| Formula | Symmetry | System | Functional | Remark | Result |
|---|---|---|---|---|---|
| WMo3N4 | P-6m2 | - | LDA (VWN) | - | N(E) within ~0.2 eV of EF 0.374 states/eV per atom |
| WMoS4 | P-6m2 | +1.2% biaxial strain in the (0001) plane | LDA (VWN) | doubtful | electron effective mass m* 0.64 m₀ |
| CdSi₄ | Fmmm | - | PET-MAD-S 1.6 (machine-learned potential) | - | bulk modulus 76 GPa |
| Al₂NP | R3m | +1.5% biaxial strain in the (0001) plane | PBE | - | lattice parameter a 3.535 angstrom; lattice parameter c 17.37 angstrom; volumetric mass density 2.621 g cm⁻³; mean NN distance 2.051 angstrom; shortest N–neighbor distance in the first coordination shell 1.912 angstrom; longest N–X distance (X = first-shell neighbor) 2.106 angstrom |